With r²SCAN, we obtain for Ag₇Ga₆Te₁₃ (C2) a magnetic moment of 0.00 μB per atom.

Calculations on PtCu (Fd3̄m) with r²SCAN yield a formation energy per atom of -0.17 eV atom⁻¹.

With r²SCAN, we obtain for a neutral missing Nd atom in SrNd₂Os₃Si₉ (Fmm2) (neodymium-rich environment) an E_f of 5.28 eV.

With r²SCAN, we obtain for the (210) surface of pyrite FeS2 (Pa-3) (no spin) (remark: may be polar) a surface energy γ of 1.58 J m⁻².

Calculations on Cs₁₅AgPd₈I₁₆Cl₃₂ (C2) with HSEsol yield a magnetic moment of 0.00 μB per atom.

With r²SCAN, we obtain for CrPSe₃ (C2/m) a volumetric mass density of 4.42 g/cc, an energy above the convex hull of competing phases of 71 meV atom⁻¹, a cohesive energy (E_coh) of 3.30 eV atom⁻¹ and a density of states at the Fermi energy of 0.21 per eV per atom.

Calculations on CsAcO2 (R-3m) with r²SCAN+rVV10 yield a volumetric mass density of 7.23 g/cc, an energy above the convex hull of competing phases of -64 meV atom⁻¹ and a cohesive energy (E_coh) of 5.38 eV atom⁻¹.

With r²SCAN, we obtain for Ba₈CaAl₁₂GeO₂₄ (Pm3̄m) a mean atomic volume of 19.6 Å³ per atom.

With r²SCAN, we obtain for HeTi₈O₁₆ (Cm) a volumetric mass density of 3.82 g/cc and a cohesive energy (E_coh) of 6.42 eV atom⁻¹.

With r²SCAN, we obtain for Ni₂HfRe₃O₁₂ (Cmmm) a volumetric mass density of 8.77 g/cc, an energy above the convex hull of competing phases of 81 meV atom⁻¹, a cohesive energy (E_coh) of 5.90 eV atom⁻¹ and a density of states at the Fermi energy of 0.30 per eV per atom.

With r²SCAN, we obtain for LaTi₆N₉ (P3̄1m) an elastic shear modulus of 90 GPa and an elastic modulus (E) of 230 GPa.

Calculations on Ag₇PdF₄ (P3̄m1) with r²SCAN yield a volumetric mass density of 8.87 g/cc, an energy above the convex hull of competing phases of 12 meV atom⁻¹, a cohesive energy (E_coh) of 3.12 eV atom⁻¹ and a density of states at the Fermi energy of 0.12 per eV per atom.

With PBEsol, we obtain for ScGe₂ (Cmcm) an average formation energy E_f for a vacancy set of 1.50 eV.

With r²SCAN, we obtain for RbB₄CN₃(001) (Cmcm) a surface energy γ of 0.36 J m⁻².

Calculations on Sn(SO4)2 (Pc) (carriers: electrons) with HSE06 yield an effective mass m* of electrons along the axis of smallest mass from the HSE06 hybrid functional of 0.56 m0, a HSE06 electron effective mass along the heaviest direction of 0.64 m0, an assured electron DOS mass m_de calculated with the HSE06 hybrid functional of 0.58 m0, an electron Fermi-surface complexity factor calculated with the HSE06 hybrid functional of 1, an assured N_v*K* for electrons (HSE06) of 1 and a minimum vertical separation between the two lowest conduction bands near the CBM (HSE06) of 1.94 eV.

Calculations on the (10-1) surface of V2S3 (P21/m) with r²SCAN yield an E_vac − E_VBM of 5.41 eV.